Simulation summary

compound & symmetry & case & theory & remark & surface formation energy [J/m²] \\
\hline
hexagonal Co$_2$Pd & #189 & (10$\bar{1}$0) surface plane, film thickness 15.5 Å & HSE & doubtful: it includes the strain energy of another functional's geometry & 1.14 \\
orthorhombic ScNiGe & #62 & (010) surface plane, film thickness 8.1 Å & SCAN+rVV10 & doubtful: it includes the strain energy of another functional's geometry & 2.05 \\